Calculated properties

| Formula | Symmetry | Functional | Result |
|---|---|---|---|
| Ca$_2$Ta$_2$Ni$_{11}$Pd | #139 | DFT-PBEsol | ΔH$_f$ -0.1 eV per atom |
| CaCu$_2$GeS$_4$ | #121 | DFT-PBEsol | theoretical electronic band gap 1.2 eV |